Calculated properties

According to CCSD(T)//ωB97X-D3(BJ), the gas-phase dissociative electron attachment e⁻ + SiH2Br2 → SiHBr2⁻ + H (remark: not checked against measurements) has a minimum energy thermochemically required for the reaction at 0 K of 1.24 eV.
According to r²SCAN, an O vacancy holding one H in amorphous In-Zn oxide (In:Zn = 1:2) (remark: a learned potential made the glass; not checked against measurements) has a spread (1σ) over sites in the reaction energy per H of H₂ gas filling the vacancy, with charge 0 empty and +1 filled and the Fermi energy at the CBM of 0.33 eV and a spread (1σ) over sites in the reaction energy per H of H₂ gas filling the vacancy, with charge +2 empty and +1 filled and the Fermi energy at the CBM of 0.39 eV.
According to r²SCAN, Co at the Σ9 (114)[1-10] symmetric tilt grain boundary in bcc W (one solute atom per 0.85 nm²) (remark: not checked against measurements) has an E(solute at its most stable site on either fracture surface) − E(solute on a substitutional site in bulk W) of -1.66 eV.
According to optB88-vdW//r²SCAN+rVV10, an inhibitor layer of butanal (bound by butanal → C4H7O* + H*) on bare TiSi₂ (C54) (001) (1.57 nm² surface unit cell) (remark: r2SCAN+rVV10 missed its lab check on layers' densities and losses; the slab has a lower form) has a reaction energy per additional molecule on increasing the coverage from 1.3 to 1.9 nm⁻² of -1.78 eV, a reaction energy per additional molecule on increasing the coverage from 1.9 to 2.6 nm⁻² of -1.48 eV, a reaction energy per additional molecule on increasing the coverage from 2.6 to 3.2 nm⁻² of -1.34 eV, a reaction energy per additional molecule on increasing the coverage from 3.2 to 3.8 nm⁻² of -0.96 eV and a reaction energy per additional molecule on increasing the coverage from 3.8 to 4.5 nm⁻² of -0.60 eV.
According to LAK on r²SCAN geometries, an O vacancy (charge +1) in amorphous oxide of In and Zn in the atomic ratio 5:1 (remark: not checked against measurements; a learned potential made the glass; such forms are almost never the stable ones; most sites may ionize in a larger cell) has an average overall EPR linewidth (standard deviation) from In, Ga and H hyperfine interactions for 10 sites of 307.8 mT, a square root of the second central moment of the full In, Ga and H EPR hyperfine pattern, minimum over 10 sites of 170.8 mT, a maximum standard deviation of the full EPR spectrum due to In, Ga and H hyperfine coupling among 10 sites of 437.7 mT and a site-to-site scatter (1σ, 10 sites) in the standard deviation of the entire EPR pattern arising from In, Ga and H hyperfine interactions of 95.3 mT.
According to r²SCAN+rVV10, one Y atom on free-standing monolayer h-BN with a single B vacancy whose 3 rim atoms are replaced by O (at the saddle point for penetration through the sheet) has a minimum Y–B distance of 2.36 Å and an energy cost of deforming the sheet of 8.02 eV.
At the rev-vdW-DF2 level, the reaction cyclo[C(C(C)(CH2))CCC(CH2)CHCH]* → cyclo[C(CC)CCC(CH2)CHCH]* + CH2* on Ru(10-15) (remark: not checked against measurements) shows an energy change of the surface reaction, each species adsorbed on its own of 0.33 eV.
According to HSE06, near-interface oxygen vacancy in a-Al₂O₃/a-InGa₃Zn₂O₈ (0.4 Å into the amorphous Al2O3 from interface 2, at a site bonded to 2 Al + 1 Ga + 1 In, Fermi level at the VBM of amorphous InGa3Zn2O8, against O2 molecules) (remark: one site in one model; a nearby site is lower; a lower state of another sort isn't counted; not checked against measurements) has a formation energy (q = 0) of 5.41 eV.
According to PBE0-D3(BJ) on r²SCAN+rVV10 geometries, the reaction La-O + HF → La-F + H-O of one molecule with one La-O bond in vitreous La₂O₃ (one typical site: 2.46 Å bond, attacked La with 7 O neighbors, leaving O with 4 La neighbors, angles to the bond 104°, 106° and 135°) (remark: a learned potential made the glass; the molecule falls apart with no barrier) has a calculated HOMO–LUMO gap of the product cell at Γ of 5.65 eV.
At the HSE06-D3(BJ) on r²SCAN+rVV10 geometries level, one H2 molecule on free-standing monolayer h-BN with a ten-atom hole (two fused rings) whose 8 rim atoms each carry one H (at the permeation transition state, relaxed defect with two inequivalent sides, one labeled upper) shows a calculated Eg at Γ (94-atom periodic sheet) of 5.61 eV.
At the r²SCAN+rVV10 level, a C atom (bonded to 3 H and C; C-C 1.53 Å; the highest in binding energy of 3 such) of gaseous N,N'-di-tert-butylacetamidine (HtBu-amd) (gas phase, single molecule) shows a bonded C–H distance of 1.09 Å.
At the r²SCAN+rVV10 level, HCl on freestanding 1L-WSe₂ (0.66 intact molecules per nm²) (remark: not checked against measurements) shows an adsorption energy E_ads (negative = exothermic) of -0.16 eV.
At the r²SCAN on HSE06 geometries level, a Ta interstitial in beta-Si₃N₄ (charge 0, spin 1/2, about S6 symmetry, nucleus: Si with 4 N at 1.72 to 1.74 Å, 4.55 Å from the atom with the most spin, mean of 6 alike) (remark: the isotropic part lacks core polarization) shows an isotropic HFCC of ²⁹Si of 0.71 MHz and a ²⁹Si dipolar hyperfine coupling T (A∥ = a_iso + 2T) of -0.18 MHz.
At the ωB97M-V//r²SCAN+rVV10 level, the reaction Si-H* + SiH3Me → Si-SiH2Me* + H2 (SiH3Me = methylsilane) on hydrogen-terminated silicon (110) surface with one H atom on each topmost Si (1.25 nm² surface unit cell) (remark: not checked against measurements) shows a reaction energy with the products still adsorbed, referenced to the separated reactants of -0.04 eV, a reaction energy including product desorption, relative to the separated reactants of 0.01 eV and a gaseous product desorption energy of 0.05 eV.
At the HISS level, a-In-Ga-Zn-O (In:Ga:Zn = 1:1:2) containing an H_i defect (sample #4 (162 atoms), Fermi level at the CBM, relative to ½H₂) (remark: a learned potential made the glass; the activation energy is too high, to judge by measurements) shows a formation plus migration energy for long-range diffusion, from the lowest-energy site, charge state +1 of 0.62 eV.
At the ωB97M-V//ωB97X-D3(BJ) level, an intermediate of the gas-phase ligand exchange NiCp2 + Al(CH3)3 → Ni(CH3)Cp + Al(CH3)2Cp (on the triplet surface, with both reactant-side and product-side bonds) (remark: not checked against measurements) shows a relative enthalpy ΔH at 298 K (isolated reactants taken as zero) of 11.1 kJ/mol.
According to PBEsol (partly with r²SCAN force constants) + T-matrix and Boltzmann transport, a substitutional W dopant in diamond (C) (1×10^20 uncharged defects per cm³, each with 2 unpaired electrons) (remark: the same calculation in r2SCAN missed its lab check; leaves out scattering by the defect's spin or reorientation; from a small supercell, whose images affect the defect strongly) has a κL reduction at room temperature of 83 % and an added lattice thermal resistivity Δ(1/κL) at room temperature of 2.1 m K/kW.
At the rev-vdW-DF2//r²SCAN+rVV10 level, the reaction O-H* + HfCl4 → O-HfCl3* + HCl at a full inhibitor layer of (dimethylamino)trimethylsilane (bound by SiMe3(NMe2) + H* → SiC3H9* + C2H7N; 2.8 per nm²), less one molecule per cell, on Cu₂O(100) model of the Cu native oxide, with 5.6 bridging OH sites per nm² (1.43 nm² surface unit cell) (remark: not checked against measurements) shows a transition-state level, with the zero of energy at the separated reactants of -0.26 eV, an Ea from the adsorbed state of 1.07 eV, a ΔETS = ETS(with inhibitor) − ETS(without inhibitor), best site on each surface of 0.26 eV, a reaction energy with the products still adsorbed, referenced to the separated reactants of -0.38 eV and a reaction energy including product desorption, relative to the separated reactants of -0.29 eV.
At the r²SCAN-D4/SMD//B3LYP-D4 with no outer waters level, the aqueous conversion of [RuF3(OH)2(H2O)]²⁻ (octahedral, doublet) to [RuF3(OH)2]²⁻ (square pyramidal, quartet) (reaction balanced with liquid water) (remark: not checked against measurements) shows a standard Gibbs energy difference (products − reactants) at 25 °C of 16.7 kJ/mol.
At the TASK on r²SCAN geometries level, ZnO (P63mc) with Mo on 6.25% of the Zn sites (2.6×10²¹ cm⁻³) (periodic array of neutral dopants, at the undoped r2SCAN lattice, no spin-orbit coupling) (remark: not checked against measurements; dopant states pin the Fermi level, so the carrier count is an estimate) shows a calculated mean energy of the majority-spin Mo d level in the gap (above the valence band edge) of 1.79 eV, a calculated bottom of the majority-spin Mo d level in the gap (above the valence band edge) of 1.70 eV, a calculated top of the majority-spin Mo d level in the gap (above the valence band edge) of 1.90 eV, a filling of the majority-spin Mo d level in the gap of 100 % and a share on Mo of the majority-spin Mo d level in the gap of 75 %.
At the ωB97M-V//r²SCAN+rVV10 level, the ligand transfer F* + AlCl(CH3)2 → CH3* + AlFCl(CH3), which hands CH3 to a top Li atom (originally bonded to 5 F) on LiF (100) surface (surface unit cell of 1.18 nm²) (remark: r2SCAN+rVV10 missed its lab check on barriers; a higher saddle may lie on the way; a lower path may exist) shows an intrinsic activation energy (relative to the adsorbed reactant) of 2.07 eV, a relative energy of the transition state, with the separated reactants as zero of 0.69 eV, a reverse barrier height referenced to the adsorbed products of 0.65 eV and an overall barrier including desorption (largest rise from any state to a later one) of 3.00 eV.
At the RPBE level, [12̄10]-tilt (202̄1) symmetric grain boundary in hexagonal close-packed hafnium (remark: not checked against measurements) shows a work of separation, W_sep of 2.91 J/m^2.
At the HSE06 ΔSCF on r²SCAN+rVV10 geometries level, a Hf atom (in ClHf; bonded to Cl, and to 3 O of the surface) of the adsorbed product of the step O-H* + (O)2HfCl2* → (O)3HfCl* + HCl (earlier: HfCl4 binds at O-H and loses Cl as HCl, then the grafted group loses Cl as HCl to another O-H) on hydroxylated α-Al₂O₃(0001) surface with 15.3 bridging OH groups per nm² (0.73 nm⁻² coverage) (remark: not checked against measurements; the product may have lower forms; less sure for a transition metal in a compound) shows a Hf 4f7/2 core-level shift with respect to Hf bound to 4 Cl atoms in gaseous HfCl₄ of -4.11 eV.
At the transition-state theory on HSE06-D3(BJ)//r²SCAN+rVV10 level, the reaction [C6H5S]* + HfCl4 → Cl* + [C6H5S]HfCl3 at a full inhibitor layer of benzenethiol (bound by PhSH + OH* → C6H5S* + H2O; 4.2 per nm²), less one molecule per cell, on amorphous HfO2 with 6.7 OH per nm² (1.19 nm² cell, gas at 10 Pa) (remark: not checked against measurements; from a constrained structure, not a true saddle; in the adsorbed product the ligand only bridges to the surface; one patch of a glass that a learned potential made; the products lie above the transition state; with estimated vibrations) shows a log10 of the net rate per site in s⁻¹ at 150 °C, ignoring competing reactions of -0.4, a log10 of the net rate per site in s⁻¹ at 250 °C, ignoring competing reactions of 3.0 and a log10 of the net rate per site in s⁻¹ at 350 °C, ignoring competing reactions of 3.4.